Q: What does HSE give for RbPbF3 (rubidium lead trifluoride) (#63)?
A: The theoretical bandgap energy is 4.67 eV.

Task: estimate the r²SCAN result for Co2 K1 O6 Y1 (#123).
Answer: theoretical bandgap energy 0.00 eV

Q: What does GGA-PBE give for Hf1 Rh2 Ta1 (#139)?
A: The theoretical bandgap energy is 0.00 eV.

Q: What does DD-r²SCANH with spin-orbit coupling give for Cl2 Cs1 Rb1 (#123)?
A: The theoretical bandgap energy is 8.57 eV.